{"compound": "tetragonal La₂Cu₂Se₅", "space_group": "P4₂/m", "method": "BEEF-vdW", "formation energy [eV per atom]": -1.1}
{"compound": "PtAuPb2", "space_group": "P-3m1", "method": "DFT (LDA)", "formation energy [eV per atom]": -0.1}